First-principles data

When a neutral Co antisite on the Al site (next to 4 Co and 4 Ta) in Al₄Co₂TaTi in P4mm (32-atom cell, from the pure elements) is calculated with HSE06 hybrid DFT (remark: doubtful: it includes the strain energy of another functional's geometry), the formation energy is -1.9 eV. We ran DFT (PBEsol) on a neutral missing Si atom (next to 4 Mo, 1 Nb and 5 Si) in Mo₂NbSi₆ in C222 (36-atom cell, from the pure elements) and found that its formation energy is 2.2 eV. We ran MS1 on a neutral Sn antisite on the Ge site in Ge₂N₄Sn in I-42d (28-atom cell, from the pure elements) (remark: doubtful: it includes the strain energy of another functional's geometry) and found that its formation energy is 1.2 eV. When a neutral In vacancy in MgCuIn4 in I4/mcm (24-atom cell, from the pure elements) is calculated with SevenNet-0 (machine-learned potential), the formation energy is 0.3 eV. When a neutral missing Si atom (next to 2 Hf, 9 Si and 3 Ti) in Hf₂NbSi₈Ti in C222 (36-atom cell, from the pure elements) is calculated with optPBE-vdW (remark: doubtful: it includes the strain energy of another functional's geometry), the formation energy is 1.8 eV. We ran vdW-DF-C09 on a neutral missing S atom (site 3 of 6) in HfS₆Se₂Zr₃ in P1 (24-atom cell, from the pure elements) (remark: doubtful: it includes the strain energy of another functional's geometry) and found that its formation energy is 4.6 eV. When a neutral missing Ti atom (next to 4 Ti and 12 Zn) in HfTi₃Zn₈ in P3m1 (36-atom cell, from the pure elements) is calculated with DFT (PBEsol), the formation energy is 2.3 eV. We ran HSE06 hybrid DFT on a neutral In vacancy (site 1 of 4) in In9Sn2Bi in P4/mmm (24-atom cell, from the pure elements) (remark: doubtful: it includes the strain energy of another functional's geometry) and found that its formation energy is 0.4 eV. When a neutral Mg vacancy in Li3MgAl4 in P-4m2 (32-atom cell, from the pure elements) is calculated with r2SCAN meta-GGA, the formation energy is -0.4 eV. We ran HSE06 hybrid DFT on a neutral missing Na atom (site 1 of 2) in GaI₄Na₃ in I4/mmm (32-atom cell, from the pure elements) (remark: doubtful: it includes the strain energy of another functional's geometry) and found that its formation energy is 2.9 eV. When a neutral Se antisite on the Pb site in a sheet of PbSe₂Sn (36-atom cell, from the pure elements) is calculated with SevenNet-0 (machine-learned potential) (remark: doubtful: it includes the strain energy of another functional's geometry), the formation energy is 1.2 eV. When a neutral Zn vacancy (site 1 of 3) in La2Zn4InGa3 in P-4m2 (30-atom cell, from the pure elements) is calculated with r2SCAN meta-GGA, the formation energy is 1.5 eV. We ran DFT-LDA on a neutral missing Ru atom in a sheet of Cl₄ORuTl (28-atom cell, from the pure elements) (remark: doubtful: it includes the strain energy of another functional's geometry) and found that its formation energy is 5.7 eV. When neutral C at an interstitial site in BaMgSr₂ in C2/m (32-atom cell, from the pure elements) is calculated with OFR2 (remark: doubtful: it includes the strain energy of another functional's geometry), the formation energy is 1.3 eV. We ran BEEF-vdW on a neutral missing As atom (site 1 of 2) in As₂In₃Sb in P6₃mc (36-atom cell, from the pure elements) (remark: doubtful: it includes the strain energy of another functional's geometry) and found that its formation energy is 1.4 eV. When a neutral Ru antisite on the Ir site in Ir₂MoRu₄W in Amm2 (32-atom cell, from the pure elements) is calculated with DFT (PBEsol), the formation energy is 0.6 eV. When a neutral missing Sn atom (next to 6 Se) in SSe₅Sn₂Zr in Cm (27-atom cell, from the pure elements) is calculated with rVV10 (remark: doubtful: the cell, or its vacuum, may be too small for this result), the formation energy is 2.5 eV. We ran DFT (PBEsol) on a neutral I interstitial in I₃Li₂Tl in P-4m2 (48-atom cell, from the pure elements) and found that its formation energy is 0.7 eV. We ran HSE06 hybrid DFT on a neutral Sn interstitial in AgBa₂Sn₄Zn₃ in P-4m2 (30-atom cell, from the pure elements) (remark: doubtful: it includes the strain energy of another functional's geometry) and found that its formation energy is 2.0 eV. When a neutral Co interstitial in Co₃MoSi₅ in I-4m2 (36-atom cell, from the pure elements) is calculated with HSE06 hybrid DFT (remark: doubtful: it includes the strain energy of another functional's geometry), the formation energy is -0.2 eV. We ran HSE06 hybrid DFT on a neutral Rh antisite on the Sn site in RhSn₄ in C2/m (30-atom cell, Rh-rich) (remark: doubtful: it includes the strain energy of another functional's geometry) and found that its formation energy is -0.4 eV. When a neutral Se antisite on the Pb site (site 2 of 5) in Mg₃Pb₅S₇Se in Cm (48-atom cell, from the pure elements) is calculated with r2SCAN+SOC (remark: doubtful: it includes the strain energy of another functional's geometry), the formation energy is 2.0 eV. We ran DFT (PBEsol) on a neutral missing In atom (site 2 of 2) in AgCuIn₄ in Cccm (36-atom cell, from the pure elements) and found that its formation energy is 0.8 eV. We ran r2SCAN+rVV10 on a neutral missing Pt atom in PtRh₂ in P-3m1 (27-atom cell, Pt-rich) (remark: doubtful: it includes the strain energy of another functional's geometry) and found that its formation energy is 1.4 eV. When a neutral Rh antisite on the Ta site (next to 2 Rh and 12 Ta) in RhTa₅ in Cmmm (36-atom cell, Ta-rich) is calculated with DFT (PBEsol), the formation energy is 0.8 eV. We ran DFT (PBEsol) on a neutral Cu antisite on the Al site (site 3 of 3) in AgAl₄Cu₃La₂ in P-4m2 (30-atom cell, from the pure elements) and found that its formation energy is 1.0 eV. When a neutral Zn interstitial in Sr₄Zn in I4/mmm (25-atom cell, Zn-rich) is calculated with MACE-MPA-0 (machine-learned potential), the formation energy is 0.1 eV. When a neutral Na antisite on the Hg site in CsHgNaTe₂ in I-4m2 (45-atom cell, from the pure elements) is calculated with MS1 (remark: doubtful: it includes the strain energy of another functional's geometry), the formation energy is -0.3 eV. When a neutral Fe-on-Pt antisite in Fe3Pt2Ni3 in Pmmm (32-atom cell, from the pure elements) is calculated with BEEF-vdW (remark: doubtful: it includes the strain energy of another functional's geometry), the formation energy is 0.6 eV. We ran HSE06 hybrid DFT on a neutral missing Ca atom in BaBiBrCa in R-3m (32-atom cell, from the pure elements) (remark: doubtful: it includes the strain energy of another functional's geometry) and found that its formation energy is 3.9 eV. When a neutral W antisite on the Na site in F₄KNaO₂W in P4/nmm (36-atom cell, from the pure elements) is calculated with DFT (PBEsol), the formation energy is 5.0 eV. We ran vdW-DF2 on a neutral missing vanadium atom (14-fold site) in CrV₄ in R-3m (35-atom cell, V-rich) (remark: doubtful: it includes the strain energy of another functional's geometry) and found that its formation energy is 2.4 eV.